Computed values

Compound; Space group; Case; Functional; Calculated bandgap [eV]; experiment
K2AuBi; F-43m; lattice parameters set to Hg2AuBi values; PBE; 0.0; -
zirconium dioxide (ZrO2); P42/nmc; -1.5% (001) biaxial strain; GW (G₀W₀@PBEsol); 5.8; unstrained ZrO2 (tetragonal, P42/nmc): band gap 5.8 eV
ScBiSe2Te; -; 2D slab; PW91; 0.8; -
HfZr2GeO8; Cm; -; r2SCAN; 3.9; -
In3BP4; R3m; -; PBEsol; 0.0; -
Cs2RbI3; I4/mmm; +3% strain along the [001] axis, no transverse cell relaxation; WC; 3.9; -
AlBN2; Pmm2; -; HSE06@PBE; 3.7; -
B2PN; P-4m2; -2.4% (001) biaxial strain; GW (G₀W₀@PBE); 1.2; -